{"formula": "amorphous oxide of In and Ga in the atomic ratio 2:1", "case": "O atom (bonded to 3 In and 1 Ga at 1.93 to 2.26 Å), defect-free, quenched sample 3", "xc": "r2SCAN with semicore states", "remark": "such values missed their lab check; a learned potential made the glass", "¹⁷O quadrupole coupling C_Q (eQV_zz/h) [MHz]": 2.87}